Calculated properties

trigonal CaPt2O6 (P-31m, No. 162) by DFT-r2SCAN => resistivity times mean free path along worst axis 42.4 ×10⁻¹⁶ Ω m², spin polarisation of current -100 %
orthorhombic Ba2CaBi2 (Cmc2_1, No. 36) by r²SCAN+SOC => valence spin splitting 34 meV, valence spin splitting coefficient α 0.68 eV Å, conduction spin splitting 0.00 meV, conduction spin splitting coefficient α 0.06 eV Å
monoclinic Tl2AgSbSe4 (C2, No. 5) by r²SCAN+rVV10 => volume 29.2 Å³ per atom
orthorhombic Nb6InSn (Amm2, No. 38) by DFT-r2SCAN => elastic constant (C11) 284 GPa, elastic constant (C12) 144 GPa, elastic constant (C13) 79.8 GPa, elastic constant (C22) 215 GPa, elastic constant (C23) 116 GPa, elastic constant (C33) 268 GPa
rhombohedral ZnTiSn(PO4)3 (R3c, No. 161) by r²SCAN+U => electron effective mass 0.47 electron masses
YZnInSe3 (Cmcm) by DFT-HSE06 => calculated least direct gap 2.19 eV, calculated band gap with spin-orbit coupling 2.16 eV
orthorhombic Ca2(SO3)2·H2O (Pbcn, No. 60) by r²SCAN shifted to the HSE06 gap => onset of direct absorption at 1 per μm 6.93 eV, calculated onset above band gap 0.18 eV, onset of direct absorption at 10 per μm 7.01 eV, direct absorption at 589 nm 0.00 per μm, efficiency of an ideal solar cell 0.5 μm thick by direct absorption 0.0 %
monoclinic Ba6BiSb2P (P2_1/c, No. 14) by r²SCAN+rVV10 => distance to the next valence band 0.00 eV
tetragonal Ba2Rh4InSn3 (P-4m2, No. 115) by DFT-r2SCAN => colour CIELAB (L*) 80, colour CIELAB (a*) -5, colour CIELAB (b*) 6, colour CIELAB (C*) 8
monoclinic Na2DySbTe4 (P2/m, No. 10) by DFT-HSE06 (remark: 4f levels left out) => calculated least direct gap 1.71 eV, calculated band gap with spin-orbit coupling 1.31 eV, calculated least direct gap with spin-orbit coupling 1.52 eV
tetragonal Ti2InSb3 (P-4m2, No. 115) by DFT-r2SCAN => states at the Fermi level per eV per atom of its element (Ti 3d) 0.49, states at the Fermi level per eV per atom of its element (In 5s) 0.027, states at the Fermi level per eV per atom of its element (In 5p) 0.10, states at the Fermi level per eV per atom of its element (Sb 5s) 0.011, states at the Fermi level per eV per atom of its element (Sb 5p) 0.12
orthorhombic Pd8Ga2Te (Immm, No. 71) by DFT-r2SCAN => resistivity times mean free path along worst axis 17.9 ×10⁻¹⁶ Ω m²
trigonal MnSnTeO6 (P-31c, No. 163) by r²SCAN+U => field gradient Vzz (Mn) 0.057 ×10²¹ V/m², field gradient's asymmetry (Mn) 0.00, quadrupole coupling size (Mn) 0.455 MHz, highest NQR line (Mn) 0.137 MHz, field gradient Vzz (Sn) 7.54 ×10²¹ V/m², field gradient's asymmetry (Sn) 0.00
triclinic Cd(SH)2 (P-1, No. 2) by r²SCAN+rVV10 => electron effective mass 0.31 electron masses
monoclinic InVF3 (C2/m, No. 12) by DFT-HSE06 => calculated least direct gap 2.01 eV
inverse Heusler Mn2NiGe by DFT-r2SCAN => electrons per atom (filled shells, Ge 4p) 3.5, band centre from the Fermi level (filled shells, Ge 4p) -4.41 eV
tetragonal LaPtInGa2 (P4/nmm, No. 129) by DFT-r2SCAN => states at the Fermi level per eV per atom of its element (La 5d) 0.61, states at the Fermi level per eV per atom of its element (La 4f) 0.087, states at the Fermi level per eV per atom of its element (Pt 5d) 0.19, states at the Fermi level per eV per atom of its element (In 5s) 0.081, states at the Fermi level per eV per atom of its element (In 5p) 0.18, states at the Fermi level per eV per atom of its element (Ga 4s) 0.046
elpasolite Cs2KGdCl6, gadolinium-155 Mössbauer spectra by r²SCAN+rVV10 => isomer shift against a source in SmPd3 (Gd) 0.49 mm/s, quadrupole coupling (Gd) 0.00 mm/s
tetragonal Sc4ZrN4 (I4/m, No. 87) by DFT-r2SCAN => colour CIELAB (L*) 61, colour CIELAB (a*) 12, colour CIELAB (b*) 15, colour CIELAB (C*) 19
tetragonal Ti2PdCu2 (P4/nmm, No. 129) by DFT-r2SCAN => mean Bader charge (Ti) 1.17 e, mean Bader charge (Pd) -1.03 e, mean Bader charge (Cu) -0.62 e
rhombohedral Ba2MgRh (R3m, No. 160) by r²SCAN+rVV10 => interband ε2 (0.5 eV) 38, interband ε2 (0.75 eV) 25, interband ε2 (1 eV) 23, interband ε2 (1.25 eV) 17, interband ε2 (1.5 eV) 16, interband ε2 (2 eV) 12
orthorhombic TiCu3Al (Cmcm, No. 63) by DFT-r2SCAN => volume 13.0 Å³ per atom
Zr5CSb3 (P63/mcm) by DFT-r2SCAN => states at Fermi level with spin-orbit coupling 0.67 per eV per atom
C15H10Cl2O (P-1) by r²SCAN+rVV10 => formation energy -0.07 eV per atom
trigonal Mg2Pt3Zn (P-3m1, No. 164) by DFT-r2SCAN => volume 14.9 Å³ per atom
monoclinic Ba3Co2RuO9 (Cm, No. 8) by r²SCAN+U => elastic constant (C46) 3.3 GPa
tetragonal Rb2Ca2SbP (P4mm, No. 99) by r²SCAN+rVV10 shifted to the HSE06 gap => calculated onset above band gap 0.14 eV, onset of direct absorption at 10 per μm 2.73 eV, direct absorption at 589 nm 0.00 per μm, efficiency of an ideal solar cell 0.5 μm thick by direct absorption 15.4 %
Y3MgCuAu2In2 (Amm2) by DFT-r2SCAN => absorption of a small sphere in water (400 to 700 nm) 19 μm²/μm³, absorption of a small sphere in water (700 to 1350 nm) 4.7 μm²/μm³
tetragonal Nb4Co4Si7 (I4/mmm, No. 139) by DFT-r2SCAN => absorption of a small sphere in water (400 to 700 nm) 14 μm²/μm³, absorption of a small sphere in water (700 to 1350 nm) 5.2 μm²/μm³
catamarcaite Cu6GeWS8 by DFT-r2SCAN => bulk modulus 66 GPa
triclinic C18H6F10 (P-1, No. 2) by r²SCAN+rVV10 => electrons per atom (filled shells, C 2p) 2.4, band centre from the valence band top (filled shells, C 2p) -5.89 eV, electrons per atom (filled shells, H 1s) 0.7, band centre from the valence band top (filled shells, H 1s) -6.28 eV, electrons per atom (filled shells, F 2p) 5.0, band centre from the valence band top (filled shells, F 2p) -7.07 eV
M-fergusonite PrNbO4 by DFT-r2SCAN => electron mass (at 17° from the normal to the ab plane) 0.85 m_e, electron mass (along b) 1.7 m_e, electron mass (at 17° from a) 2.1 m_e